Simulation summary

r2SCAN meta-GGA gives Ag3CaF6 (Cmmm, no. 65) (remark: elastically unstable) a density of 5.03 g/cm³.
r2SCAN meta-GGA gives In3Ga2Bi (Pn-3m) (remark: elastically unstable) a density of 7.09 g/cm³.